First-principles data

| formula | space group | system | functional | remark | result |
|---|---|---|---|---|---|
| Ir2NiGe4 | - | (001) film, ~11 Å thick, indexed on the ordered crystal's axes, outermost Ir replaced by Pt | HISS | - | WF 4.95 eV |
| BeZnTe2 | P3m1 | (11-20) surface, 6.2 Å film | r2SCAN+rVV10 | - | electron affinity (EA) 3.65 eV |
| CsAuTe | #51 | neutral gold-on-cesium antisite defect (Au_Cs), supercell of 24 atoms | GW (G₀W₀@r2SCAN) | - | theoretical largest gap near E_F 2.418 eV; theoretical gap between the highest occupied and lowest unoccupied levels 2.418 eV |
| stannite Cu2ZnGeSe4 | I-42m | - | r2SCAN0 | - | theoretical gap between the highest occupied and lowest unoccupied levels 1.856 eV |
| infinite-layer LaNiO2 | - | carbon-for-oxygen substitution (C_O), 1 out of 16 | r²SCAN | doubtful | ΔE_sub 5.92 eV |
| LiMnSb | #129 | neutral manganese-on-antimony antisite defect (Mn_Sb), supercell of 24 atoms | r²SCAN | doubtful: the moment doesn't fit the electron count, so bands are partly filled on this k-mesh | theoretical gap between the highest occupied and lowest unoccupied levels 0.000 eV |
| Tl2ReCl6 | #225 | lead-for-thallium substitution (Pb_Tl), 1 out of 8 | r²SCAN | not the ground state; doubtful: the cell's symmetry or starting geometry may have kept it from a lower structure | ⟨d⟩ from the doped site to its 12 NNs 3.350 angstrom; change in average atomic volume -2.370 % |
| ScAgSe2 | #19 | (001) slab, thickness t = 13.1 Å | HSE06 | - | electron affinity (EA) 4.66 eV |
| MgScHf | #129 | (100) slab, thickness t = 6.3 Å | WC | - | WF 2.81 eV |
| high-pressure uranyl oxide | - | (100) slab, thickness t = 13.0 Å | HISS | doubtful: it includes the strain energy of another functional's geometry | surface energy 0.64 J/m² |
| Au3Sn3Bi2Sb | #1 | - | HSE06 | doubtful: it includes the strain energy of another functional's geometry | excess enthalpy over a mechanical mixture of R3 AuSnSb and R3 AuSnBi -1.410 meV per atom |
| KBiSTe | R3m | (11-20) surface, 8.6 Å film | LDA | - | ionization potential 4.47 eV |
| H3OBr | - | neutral bromine monovacancy (V_Br) in a sheet, supercell of 35 atoms | PBEsol | doubtful | electron affinity (EA) 3.25 eV |
| TlF3 (thallium trifluoride) | #62 | (010) slab, thickness t = 10.6 Å | PET-MAD-S 1.6 (machine-learned potential) | - | surface energy 0.32 J/m² |
| TbRu2P2 | #139 | (100) slab, thickness t = 6.0 Å | r²SCAN | - | theoretical band gap E_g 0.00 eV |
| CdGePAs | #24 | - | PBEsol | - | bulk modulus B 68 GPa |